Calculated properties

PBEsol run on Hg3Zn5S5Se3 (space group P3m1, trigonal), +2.4% biaxial strain in the (0001) plane finished: wavenumber of the lowest-lying optical phonon at the Brillouin zone centre (negative if imaginary) = 15.21 1/cm
LDA run on aluminium nitride (AlN) (space group F-43m, cubic), +3.6% shear strain between [001] and [110] finished: elastic strain energy = 7.834 meV per atom, shearing stress (τ) = 6.854 GPa
PBEsol run on IrCu4Al3 (space group P3m1, trigonal) finished: electronic density of states near the Fermi level (within about 0.2 eV) = 0.355 states/eV per atom, Voigt–Reuss–Hill shear modulus = 51.81 GPa, E_Hill = 139.1 GPa, elastic tensor component C11 = 226.0 GPa, elastic tensor component C12 = 111.1 GPa, elastic tensor component C13 = 99.32 GPa
HSE06 run on Be2HgZnTe4 (space group P3m1, trigonal) finished: formation energy from the elements = -0.39 eV per atom
PET-OMat-S+D3(BJ) (machine-learned potential) run on Nb2AsP (space group Pc), +3.6% shear strain between [100] and [010] finished: elastic strain energy = 4.633 meV per atom, shearing stress (τ) = 2.513 GPa
AM05 run on RuRhPtAl3 (space group Amm2, orthorhombic) (remark: doubtful: it includes the strain energy of another functional's geometry) finished: formation energy from the elements = -0.96 eV per atom
PBEsol run on AuAgF6 (space group P312, trigonal) finished: elastic tensor component C33 = 74.53 GPa, elastic tensor component C44 = 24.42 GPa, Voigt-Reuss-Hill Poisson ratio ν_VRH = 0.348, v_L (polycrystal) = 3.111 km/s, S-wave velocity of the polycrystalline material = 1.503 km/s, θ_D from the mean sound velocity = 205.8 K
SCAN run on TaNbAsP (space group Pmm2, orthorhombic) finished: electronic density of states near the Fermi level (within about 0.2 eV) = 0.092 states/eV per atom